Formula & System & Theory & Remark & Result \\
\hline
interstitial O₂ in a-InGaZnO₄ (cooling rate 3 K/ps) & mean over sites beside voids & HSE06 (relaxed in HSE06) & a learned potential made the glass; not checked against measurements, and a related check on crystals missed & U_eff 0.22 eV \\
V_Si near SiO₂/4H-SiC on the polar (0001) and (000-1) faces & 0.7 Å into the 4H-SiC from interface 1, the Si face, (0001), of 4H-SiC against SiO2, at a site bonded to 3 C + 1 O & TASK & one site in one model; the defect moves or rebonds away from this site; includes a wider rearrangement of the stack; the same calculation in HSE06 missed its lab check & Hubbard U of the defect level, U_eff, with q = +1 as the middle charge state 1.45 eV \\
interstitial H near the Si(110)/SiO₂ interface & 7.7 Å into Si, measured from interface 1, 2 Si bonds (q = +1), 1 Si bonds (q = -1) & TASK & one site in one model; the same calculation in HSE06 missed its lab check & Hubbard U of the defect level, U_eff, with q = 0 as the middle charge state -0.22 eV \\